Simulation summary

Task: estimate the r2SCAN+rVV10 on rescaled r2SCAN geometries result for one F atom captured by the V monovacancy in divanadium nitride in P-31m, trigonal (remark: not checked against measurements).
Answer: log10 of the vacancies per host atom needed to trap half of the F (100 °C) -27.0, log10 of the vacancies per host atom needed to trap half of the F (400 °C) -15.3 and log10 of the vacancies per host atom needed to trap half of the F (800 °C) -9.9

Q: What does r2SCAN+rVV10 on rescaled r2SCAN geometries give for fluorine trapped by the silicon vacancy in vanadium disilicide in P6222, hexagonal (remark: not checked against measurements)?
A: The log10 of the vacancies per host atom needed to trap half of the F (100 °C) is -43.4, the log10 of the vacancies per host atom needed to trap half of the F (400 °C) is -24.3 and the log10 of the vacancies per host atom needed to trap half of the F (800 °C) is -15.5.

Task: estimate the RPBE on rescaled r2SCAN geometries result for fluorine trapped by the carbon vacancy in Ti2CN in I41/amd, tetragonal (remark: not checked against measurements; the lowest interstitial has a host atom off its site, which may take a high barrier to reach; in the undisturbed crystal it would dissolve less, bind to vacancies much more strongly and perhaps move faster; the lone vacancy reconstructs, with one N atom moved from its own site to a site of C).
Answer: log10 of the vacancies per host atom needed to trap half of the F (100 °C) -58.8, log10 of the vacancies per host atom needed to trap half of the F (400 °C) -32.5 and log10 of the vacancies per host atom needed to trap half of the F (800 °C) -20.4